First-principles data

At the r²SCAN level, Co2TaY2 (Immm) (+3% biaxial strain in the (001) plane) shows a lattice constant b of 5.649 Å, a lattice constant c of 8.912 Å, a density of 8.010 g/cm³ and a strain normal to the (001) plane of -2.926 %.

At the LDA level, AlRh2Ti (Fm-3m) shows a density of states within about 0.2 eV of the Fermi level of 0.858 states/eV per atom and a mean Fermi velocity of 2.540 10⁵ m/s.

According to GGA-PBEsol, InMnTa2 (P4/mmm) (on the lattice of Hf2MnIn) has an elastic constant C44 of 6.89 GPa.

According to HSEsol, Al4CuIr3 (I4/mmm) (I4/mmm order with 42% unlike pairs) (remark: doubtful: it includes the strain energy of another functional's geometry) has an energy relative to the P4/mmm order of 8.859 meV/atom.

According to GGA-PBEsol, NiPt2Co2 (Imm2) (-2.25% biaxial strain in the (001) plane, other dimensions held) (remark: doubtful) has an energy relative to the unstrained cell of 24.02 meV/atom.

According to OFR2, Ge (Pm-3n) (remark: doubtful: the k-mesh, or the interpolation on it, may be too coarse) has a density of states within about 0.2 eV of the Fermi level of 0.481 states/eV per atom.

According to HSE, Al5Co2Ti (P2/m) has a lowest optical phonon at the zone centre (negative if imaginary) of -83.98 cm⁻¹.

At the r²SCAN level, CaPb2Te3 (Immm) (on the lattice of CaSn2Te3) shows a transverse speed of sound in a polycrystal of 1.957 km/s and an elastic Debye temperature of 202.8 K.

At the LDA level, Cu4Pt3 (R3m) (at 6 GPa) shows a density of states within about 0.2 eV of the Fermi level of 0.488 states/eV per atom.

According to MS2, H8N2ClF (F-43m) (at 7.5 GPa) has a hole mass (harmonic mean over directions) of 1.534 m_e.

According to rSCAN, Pd3Ti3Si2Ge (P-6) (remark: doubtful: it includes the strain energy of another functional's geometry) has a formation energy of -0.81 eV per atom.

At the HSEsol level, PuS (Pm-3m) shows a largest spin moment on one atom of 5.663 μB.